LaInTi₂Sb₂O₁₂ (P2/c, no. 13)
functional: G0W0 with the Bethe-Salpeter equation (from r2SCAN)
energy of the lowest-lying direct excitonic state at the G₀W₀+BSE level: 4.43 eV
calculated exciton binding energy included in the optical gap: 0.62 eV

AgHgVO₄ (C2/c, no. 15)
functional: G0W0 with the Bethe-Salpeter equation (from r2SCAN)
energy of the lowest-lying direct excitonic state at the G₀W₀+BSE level: 2.53 eV

SiC (I4cm, no. 108)
functional: G0W0 with the Wannier-Mott model (from r2SCAN)
remark: with the binding by the Wannier-Mott model
energy of the lowest-lying direct excitonic state at the G₀W₀+BSE level: 3.94 eV

TiV₂MoO₁₀ (Pc, no. 7)
functional: G0W0 with the Bethe-Salpeter equation (from r2SCAN)
energy of the lowest-lying direct excitonic state at the G₀W₀+BSE level: 3.09 eV
calculated exciton binding energy included in the optical gap: 0.60 eV